Formula  System  Functional  Remark  Result
amorphous Al2O3 with 7.2 OH per nm²  reaction Mo(C6H6)2 → Mo(C6H6)* + C6H6 at a full inhibitor layer of acetylacetone (enol) (bound by Hacac + OH* → C5H7O2* + H2O; 3.6 per nm²), 1.11 nm² cell  HSE06-D3(BJ)//r2SCAN+rVV10  not checked against measurements; a higher saddle may lie on the way; from a constrained structure, not a true saddle; one patch of a glass that a learned potential made; the slab has a lower form  activation energy E$_a$ referenced to the adsorbed state 5.14 eV
otherwise H-covered Si(001)-2×1  reaction SiHCl* → Si* + HCl(g) (elimination from an adsorbed fragment; the group's Cl leaves with one of its own H atoms) bridging the two atoms of one dimer (Si and Si), 2.36 nm² cell  rev-vdW-DF2//r2SCAN+rVV10  not checked against measurements  reaction barrier 2.39 eV; reverse barrier height with respect to the products in their adsorbed state 0.24 eV
α-cristobalite SiO$_2$(101) surface with 4.9 single silanols/nm²  etch step (*O)3Si(CF3) + H2O(g) → (*O)2Si(CF3)(OH) + *OH (H2O breaking the Si-O back bond), simulation box with 1.63 nm² in-plane area  RPBE//r2SCAN+rVV10  r2SCAN+rVV10 missed its lab check on barriers; a higher saddle may lie on the way  forward barrier from the adsorbed state 1.59 eV; E(TS) − E(separated reactants) 1.36 eV; reverse barrier 0.98 eV
Cl-passivated Si(001)-(2×1)  reaction GeCl2(g) + Cl* → GeCl3* (insertion in a surface bond) at a surface Ge atom next to Ge, slab model with a 2.36 nm² lateral cell  RPBE//r2SCAN+rVV10  not checked against measurements  E$_a$ (relative to the adsorbed state) 1.12 eV; apparent activation energy (TS relative to the separated reactants) 1.23 eV; reverse barrier 0.56 eV; overall reaction barrier, maximum energy rise from any state to a subsequent state 1.23 eV